Calculated properties

PBEsol ΔSCF on r²SCAN+rVV10 geometries run on H–Si(100)(2×1) with one Si–H bond per dimer atom, C atom (in CH3O2; bonded to 2 H and 2 O) of reacted HCOOH (turned into CH3O2 (with H from the slab, on Si)), coverage 0.85 per nm² (remark: not checked against measurements; other products may be lower) finished: core-level C 1s binding-energy shift (relative to C bonded to H and 2 O in gaseous HCOOH) = -3.14 eV
DD-PBE0 on r²SCAN+rVV10 geometries run on TiO2 with a rutile-type crystal structure, (110) film at +0.5% biaxial strain, space group Imma (remark: not checked against measurements; its symmetry isn't settled) finished: computed band gap = 3.01 eV
r²SCAN+rVV10 run on Ru(0001), with a quarter layer of O in hcp hollows (2×2), C atom (in C4F5; bonded to 2 F and C, and to Ru of the surface) of reacted hexafluorobutadiene (split into F (on Ru) and C4F5 (on O and Ru)), coverage 0.99 per nm² (remark: other products may be lower) finished: shortest bond length C-F = 1.36 Å, longest bond length C-F = 1.45 Å, bond length C-C = 1.50 Å, bond length C-Ru (to the surface) = 2.08 Å, height above the adsorbate-free surface's top heavy atom = 0.8 Å
ωB97M-V//r²SCAN+rVV10 run on amorphous HfO2 surface with an OH density of 6.7 nm⁻², reaction O-H* + Ti(OiPr)4 → O-Ti(OiPr)3* + iPrOH (first ligand exchange), 1.19 nm² cell (remark: r2SCAN+rVV10 missed its lab check on barriers; crowded by its periodic images; one patch of a glass that a learned potential made) finished: activation barrier (from the adsorbed state) = 0.65 eV, transition-state energy (relative to the separated reactants) = -2.10 eV, reverse barrier (from the adsorbed products) = 0.29 eV
r²SCAN run on amorphous In-Ga-Zn-O (In:Ga:Zn = 1:2:1), O atom (bonded to 3 Ga; 2.48 Å from the defect) at interstitial H (charge -1; as H on metal; nearest metals Ga at 1.5 Å, Ga at 2.7 Å, In at 2.8 Å, Ga at 3.0 Å and Ga at 3.0 Å) (remark: not checked against measurements; a learned potential made the glass; usually not the lowest form at this charge; includes a lasting rearrangement of the glass; without the cell's charged background, about 0.2 eV higher per unit of positive charge; with the core hole its sign may differ) finished: initial-state O 1s binding-energy shift (relative to its element's mean in the defect-free film) = 0.32 eV, initial-state O 1s binding-energy shift (relative to the same atom without the defect) = -0.01 eV
r²SCAN+rVV10 run on pristine Mo(110), surface Mo atom (bonded to 10 Mo, and to 2 C of the adsorbate; 0.1 Å above the adsorbate-free surface's top heavy atom) beside reacted hexafluorobutadiene (split into C4F4 (on Mo) and 2 × F (on Mo)), coverage 0.89 per nm² (remark: other products may be lower) finished: shortest bond length Mo-Mo = 2.68 Å, longest bond length Mo-Mo = 3.15 Å, shortest bond length Mo-C (to the adsorbate) = 2.16 Å, longest bond length Mo-C (to the adsorbate) = 2.53 Å
B2GP-PLYP-D3(BJ)//ωB97X-D3(BJ) run on dissociative electron ionisation of isolated CH3OO to OCH3⁺ + O + 2e⁻ (cation rearranged), parent molecule: methylperoxyl radical (remark: not checked against measurements) finished: thermochemical threshold energy at 0 K = 9.62 eV
r²SCAN run on amorphous In-Ga-Zn oxide (In:Ga:Zn = 3:1:2), O atom (bonded to 2 Ga and 1 Zn; 2.26 Å from the defect) at interstitial H (charge +1; as a hydroxyl; nearest metals Zn at 2.4 Å, In at 2.5 Å, Ga at 2.6 Å, Ga at 2.9 Å and In at 2.9 Å) (remark: not checked against measurements; a learned potential made the glass; includes a lasting rearrangement of the glass; without the cell's charged background, about 0.2 eV higher per unit of positive charge; with the core hole its sign may differ) finished: initial-state O 1s binding-energy shift (relative to its element's mean in the defect-free film) = -0.03 eV, initial-state O 1s binding-energy shift (relative to the same atom without the defect) = -0.15 eV
r²SCAN + a Boltzmann size-effect model run on cubic HfIr3 in No. 221, (111) top surface, current in that plane and perpendicular to [10-1], single crystal with fully diffuse surfaces (remark: not checked against measurements; its bulk resistivity comes from a calculation that missed its lab check) finished: square-wire resistivity at 295 K (5 nm wide) = 27.6 μΩ cm, square-wire resistivity at 295 K (10 nm wide) = 19.1 μΩ cm, square-wire resistivity at 295 K (20 nm wide) = 14.8 μΩ cm
rev-vdW-DF2 run on bond-breaking step that turns adsorbed CH2OH into adsorbed CHOH plus hydrogen adatom on N/Ti-terminated TiN(100) finished: C-H distance in the transition state (breaking bond) = 1.78 Å, magnitude of the transition state's imaginary frequency (rigid slab) = 583 cm-1, net Bader charge on the adsorbate in the transition state = -0.15 e, zero-point correction to the forward barrier = -0.11 eV
optB88-vdW//rev-vdW-DF2 run on Al–I scission on Al/Sc-terminated Al3Sc(111) (*Al(CH3CH(CH2)CH3)I → *Al(CH3CH(CH2)CH3) + *I) (remark: the same calculation in rev-vdW-DF2 missed its lab check) finished: activation barrier from the adsorbed reactant = 0.06 eV
r²SCAN+rVV10 on rescaled r²SCAN geometries run on cubic rhodium aluminide (RhAl) in No. 221, F interstitial, most stable site, F next to 2 Al, F taken from F2 gas (remark: not checked against measurements) finished: solution energy (without zero-point energy) = 0.84 eV, solution energy (with zero-point energy from r2SCAN) = 0.87 eV
r²SCAN+rVV10 run on P42/nmc-phase ZrO2 (tetragonal), clamped to the polar phase's (111) plane at -2% biaxial strain, in its own lowest orientation (remark: this method missed its lab check) finished: energy relative to the polar Pca21 film = 8.3 meV per formula unit
scalar-relativistic LDA run on free pair of neutral aluminum and tellurium atoms, lowest electronic state found, relative to the separate atoms (remark: not checked against measurements) finished: interaction energy (0.2 Å apart) = 11767.5 eV, interaction energy (0.25 Å apart) = 7256.6 eV, interaction energy (0.3 Å apart) = 4833.3 eV, interaction energy (0.35 Å apart) = 3359.2 eV, interaction energy (0.4 Å apart) = 2370.4 eV, interaction energy (0.45 Å apart) = 1712.8 eV
r²SCAN-D4//ωB97X-D3(BJ) run on gas-phase dissociation PH(OMe) → P(OMe) + H (remark: not checked against measurements) finished: bond dissociation energy at 0 K = 3.07 eV
LDA run on charge-compensated Y/Si co-doped polar orthorhombic ZrO2 (Pca2_1) with Y on 6.25% and Si on 3.12% of cation sites and vacancies on 1.56% of O sites, stress-free, one quasi-random Zr29Y2SiO63 cell finished: mean static permittivity (at fixed strain) = 26.6, static permittivity along the long axis a (at fixed strain) = 21.4, static permittivity along b (at fixed strain) = 27.0, static permittivity along the polar axis c (at fixed strain) = 31.5
rev-vdW-DF2 run on O in place of one Al atom 4.7 Å below the Al(111) surface, O relaxes off the site (remark: this method missed its lab check on pure metals) finished: substitution energy (O taken from gaseous H2O minus H2, Al returned to solid Al) = -0.76 eV
r²SCAN+rVV10//rev-vdW-DF2 run on SiCl2N(CH3)2 surface species on a CoSi2(111) slab with silicon termination (remark: the same calculation in rev-vdW-DF2 missed its lab check) finished: formation energy (against CH4(g), NH3(g), SiH4(g), HCl(g) and H2(g)) = -1.95 eV
ωB97M-V//ωB97X-D3(BJ) run on gas-phase reaction Al(CH3CH(CH3)O)(CH3)2 + HOSiH2OSiH2OH → Al(OSiH2OSiH2OH)(CH3CH(CH3)O)(CH3) + CH4, path: direct proton transfer from the second OH; second reactant: a molecular model of a pair of neighbouring silanols; surface modeled: silica (remark: not checked against measurements) finished: transition-state enthalpy at 298 K (relative to the separated reactants, singlet path, step 1 of 2) = -49.7 kJ/mol
PBE0-D3(BJ)//ωB97X-D3(BJ) run on ligand redistribution BCl3(g) + AlI3(g) → BCl2I(g) + AlClI2(g) (remark: not checked against measurements) finished: reaction enthalpy at 298 K = 20.2 kJ/mol
r²SCAN+rVV10 on r²SCAN geometries run on cubic copper (Cu) in No. 225, cleavage fracture on a (111) plane decorated with Ir_Cu substitutional defects, 4.52 Ir per nm² or 1 per 4 primitive cells of the plane, neutral cell, cut between atomic planes 2.06 Å apart (remark: the same calculation in r2SCAN missed its lab check) finished: change in the relaxed work of separation per Ir atom (its segregation energy from the crystal to the new surface, negative if it embrittles) = 0.33 eV, relative change in the relaxed work of separation (from the pure crystal's) = 6.4 %
rev-vdW-DF2//r²SCAN+rVV10 run on amorphous Si3N4 with 4.3×10¹⁴ cm⁻² NH2 and 4.3×10¹⁴ cm⁻² NH, HfI4 adsorbed, 1.16 nm² cell (remark: not checked against measurements; includes a surface proton's move; one patch of a glass that a learned potential made; the slab has a lower form) finished: molecular adsorption energy (negative if bound) = -2.05 eV
r²SCAN+rVV10//rev-vdW-DF2 run on reaction 6 AlH3(N(CH3)3)(g) + Ru(CO)4(g) → RuAl6(s) + 6 N(CH3)3(g) + 4 CO(g) + 9 H2(g) (remark: this method missed its lab check, putting depositions too far uphill) finished: electronic reaction energy = -0.13 eV, reaction free energy with each gas at 1 bar (200 °C) = -7.65 eV, reaction free energy with each gas at 1 bar (300 °C) = -9.09 eV, reaction free energy with each gas at 1 bar (400 °C) = -10.55 eV
optB88-vdW//rev-vdW-DF2 run on C14 zirconium dialuminide (remark: not checked against measurements) finished: harmonic free energy of formation at 200 °C = -0.502 eV/atom, harmonic free energy of formation at 300 °C = -0.495 eV/atom, harmonic free energy of formation at 400 °C = -0.488 eV/atom